Simulation summary

Within HSE06@PBE, BaF2HfO2 (space group R3m) (under 1.5 GPa) is found to have a calculated smallest direct gap of 6.418 eV.
Cu2GaInO4 (space group P-3m1) (ε_biax = +2.4% in the (0001) plane) was studied in GGA-PBE, where its strain normal to the (0001) plane equals -1.262 %.
Within rigid-ion Morse (force field), Al2O3 (space group R3m) (+0.75% uniaxial strain along [11-20]) is found to have an energy relative to the unstrained cell of 0.266 meV/atom and a uniaxial stress, positive in tension of 1.300 GPa.
Na2NbO6Ta (space group R3) (under 4 GPa) was studied in GGA-PBEsol, where its volume equals 11.5 Å³ per atom.
Within GGA-PBE, CSi6Sn (space group P-42m) (ε_biax = -1.5% in the (001) plane) is found to have a volume of 18.7 Å³ per atom.
As3BIn2 (space group P3m1) (same cell size and shape as Ga2BAs3) was studied in GGA-PBEsol, where its density of states within about 0.2 eV of the Fermi level equals 0.107 states/eV per atom.
Within PBE0, CsRbBiTlCl6 (space group F-43m) is found to have a calculated band gap of 3.14 eV.
GeHfO4 (space group P-3m1) (P3m1 order with 38% unlike pairs) was studied in GGA-PBE (remark: doubtful), where its hole mass (harmonic mean over directions) equals 3.354 m_e.
CoRuSn2 (space group P6/mmm) was studied in r2SCAN meta-GGA (remark: doubtful: it includes the strain energy of another functional's geometry), where its formation energy equals 0.04 eV per atom.
MnFePd3Ni3 (space group Amm2) was studied in DFT-LDA, where its density of states within about 0.2 eV of the Fermi level equals 0.743 states/eV per atom, its spin polarisation near the Fermi level equals -34.88 % and its largest spin moment on one atom equals 3.412 μB.
Within GGA-PBEsol, FePdSe2Te2 (space group P2/m) is found to have a density of 7.635 g/cm³, a mean distance to the nearest neighbour of 2.450 Å, a lattice constant a of 5.308 Å, a lattice constant b of 3.511 Å, a lattice constant c of 6.715 Å and a β of the conventional cell of 90.06 °.
P2Se5 (space group Fdd2) was studied in GGA-PBEsol, where its formation energy equals 0.12 eV per atom.
Within GFN1-xTB (tight binding), Ge3Si5Sn4 (space group Cm) is found to have a volume of 26.9 Å³ per atom.
CoPtPdNi (space group Cmmm) was studied in GGA-PBE, where its volume equals 13.4 Å³ per atom.
Within HSE06@PBE, CdO8Rh4Zn (space group F-43m) is found to have a calculated band gap of 2.39 eV.
Within GGA-PBEsol, AgGaO4Zn2 (space group P2/m) (under 4 GPa) is found to have an electron effective mass of 0.43 electron masses.
Within WC, octalithium plumbate (space group R-3) (uniaxial strain ε = -0.8% along [0001]) (remark: doubtful) is found to have a hole mass (harmonic mean over directions) of 1.588 m_e.
CoIrGeSi (space group Pmn21) was studied in MACE-MPA-0 (machine-learned potential) (remark: doubtful: it relaxed to a cell whose proportions differ from the given one's by over 8%), where its lowest optical phonon at the zone centre (negative if imaginary) equals 85.86 cm⁻¹.
magnesium zirconate (space group I4/mcm) was studied in GGA-PBE, where its volume equals 12.6 Å³ per atom.
Within LAK, a sheet of BSb is found to have a lowest optical phonon at the zone centre (negative if imaginary) of 77.49 cm⁻¹.
Within r2SCAN meta-GGA, IrPtNi2Si4 (space group Pm) (-1% uniaxial strain along [001]) is found to have a density of states within about 0.2 eV of the Fermi level of 0.252 states/eV per atom, an energy relative to the unstrained cell of 0.913 meV/atom and a uniaxial stress, positive in tension of -2.120 GPa.
ScYGaN3 (space group P3m1) (on the lattice of ScInGaN3) was studied in HSE06 hybrid DFT, where its calculated smallest direct gap equals 2.746 eV.
niobium oxide arsenate (space group P4/nmm) (same cell size and shape as NbPO5) was studied in GGA-PBEsol, where its calculated smallest direct gap equals 3.867 eV.
AgCo2Cu3 (space group Pm) was studied in GGA-PBEsol, where its density of states within about 0.2 eV of the Fermi level equals 0.814 states/eV per atom, its spin polarisation near the Fermi level equals -61.32 % and its largest spin moment on one atom equals 1.582 μB.